Simulation summary

Fe2Pd3Cu (space group P4/mmm) by r²SCAN -> ΔH_f -0.12 eV/atom
ScIrPdAl (space group F-43m) by r²SCAN -> modulus of rigidity (G) 29.7 GPa, E 84.2 GPa, Poisson coefficient 0.42, density ρ 9.97 g/cm³, incompressibility K 173 GPa, universal anisotropy 19
Nb4Cu3 (space group P6/mmm) by r²SCAN -> C11 270 GPa, C12 165 GPa, C13 99.8 GPa, C33 353 GPa, C44 72.3 GPa
AcCrUO6 (space group P-31c) by r2SCAN+U shifted to the HSE06 gap -> refractive index at 589 nm (E ⊥ c) 2.14, c-axis refractive index at 589 nm 2.01
Ga10Si2O19 (space group Cmc2_1) by r²SCAN -> ΔH_f -2.18 eV/atom
CoFe2V3(PO4)6 (space group P1) by r2SCAN+U -> bulk-to-shear modulus ratio 3.20, speed of longitudinal sound waves 7.55 km/s, transverse wave speed c_T 3.54 km/s, mean sound speed 3.99 km/s, T_D 519 K, κ_L,min 1.6 W m⁻¹ K⁻¹
B2TeO5 (space group C2/c) by r2SCAN+rVV10 -> C11 21.6 GPa, C12 32.8 GPa, C13 20.2 GPa, C22 79.9 GPa, C23 21.0 GPa, C33 38.9 GPa
Y2CoMnO6 (space group P21/c) by r2SCAN+U shifted to the HSE06 gap -> lowest photon energy with direct absorption coefficient α_dir ≥ 1 μm⁻¹ 3.04 eV, calculated E_onset − E_g 0.44 eV, lowest photon energy with direct absorption coefficient α_dir ≥ 10 μm⁻¹ 3.08 eV, α_dir(589 nm) 0.00 per μm, ideal PCE at 0.5 μm absorber thickness (direct transitions only) 3.4 %
ScPoI (space group Pmmn) by r2SCAN shifted to the HSE06 gap with spin–orbit coupling -> long-wavelength refractive index 3.03, ε_inf 9.18, refractive index at a wavelength of 589 nm 3.35, birefringence in the long-wavelength limit 0.666, optical anisotropy Δn (589 nm) 0.858, lowest photon energy with direct absorption coefficient α_dir ≥ 1 μm⁻¹ 1.09 eV
SrCr2P2 (space group I4/mmm) by r²SCAN -> average on-site plus induced spin moment μ_s per Cr 2.92 Bohr magnetons
AgBiOF2 (space group Cmcm) by r²SCAN -> conduction-band density-of-states effective mass 0.60 m_0, CB effective density of states at 300 K 1.2e+19 cm^-3, energy separation to the next conduction band 1.34 eV, hole effective mass m_h* 2.5 m_0, valence-band density-of-states effective mass 5.2 m_0, N_v at 300 K 2.9e+20 cm^-3
CsYGeSe3 (space group P2_1/m) by r2SCAN+rVV10 -> 5p orbital population per Cs atom (occupied states) 6.0, VBM-referenced center of mass of the occupied Cs 5p partial DOS -8.57 eV, 4d orbital population per Y atom (occupied states) 1.8, 4s orbital population per Ge atom (occupied states) 1.7, VBM-referenced center of mass of the occupied Ge 4s partial DOS -7.19 eV, 4p orbital population per Ge atom (occupied states) 2.1
MgCo2NiC (space group P4/mmm) by r²SCAN -> interband imaginary permittivity ε″ at 0.5 eV 27, interband imaginary permittivity ε″ at 0.75 eV 31, interband imaginary permittivity ε″ at 1 eV 28, interband imaginary permittivity ε″ at 1.25 eV 33, interband imaginary permittivity ε″ at 1.5 eV 36, interband imaginary permittivity ε″ at 2 eV 19
YP5O14 (space group P1) by r2SCAN shifted to the HSE06 gap -> n (λ = 589 nm, E at 51° to c) 1.60, n (λ = 589 nm, E at 42° to c) 1.61, refractive index at 589 nm in a direction 30° from the a axis 1.62
LaCo5 (space group Imma) by r²SCAN -> Co–Co nearest-neighbor distance 2.38 angstrom, shortest La–Co distance 2.84 angstrom
Ti3CO (space group C2/c) by r²SCAN -> mean Bader atomic volume of titanium 11.5 Å³, mean Bader atomic volume of carbon 13.1 Å³, mean Bader atomic volume of oxygen 10.6 Å³